Computed values

* 4H-carborundum, Cr<sub>Si</sub> center, in its lowest form at each charge: HSE (remark: its two charges lie on unlike sites or axes; a charge isn't stable at this strain; not checked against measurements) ε(+1/0) − E<sub>VBM</sub> at +2% biaxial (001) strain -0.149 eV, thermodynamic transition level (+1/0) relative to the valence band maximum, uniaxial stress along [100] giving +1% strain, energetically preferred orientation -0.006 eV
* bare α-Al2O3(0001), ordered monolayer of the carboxylic acid C9H18O2 (R-COOH → RCOO* + H*, R = octyl, H* on a surface anion), 3.41 molecules per nm², 2 per cell: r2SCAN+rVV10 on rev-vdW-DF2 geometries (remark: this kind of calculation missed its lab check; such changes were mostly too negative) work function shift relative to the uncoated surface, from the vacuum potential step in the absence of band bending -0.75 eV
* beta-trisilicon tetranitride [P6<sub>3</sub>/m, No. 176], Y<sub>Si</sub> center, charge -2, spin 1/2, about Cs symmetry, nucleus: Si with 4 N at 1.65 to 1.81 Å, 2.9 Å from the atom with the most spin, mean of 2 alike: r2SCAN on HSE06 geometries (remark: this charge is never the stable one) net unpaired spin inside the atomic Voronoi polyhedron 0.159 electrons
* adsorbate-free Si(001)-(2x1), band of the Si-H stretch of SiH bonded to three Si (one mode per cell) at the reacting site after the step Si2H6(g) → Si2H5* + H* (at the two atoms of one dimer (bare Si and bare Si)), 2.4 nm² cell: r2SCAN+rVV10 (remark: not checked against measurements; this method's intensities are noisy on Si and Ge, and weak ones by twofold or more; the product may have lower forms) IR band intensity per simulation cell (electric field along the surface normal) 8.8 km/mol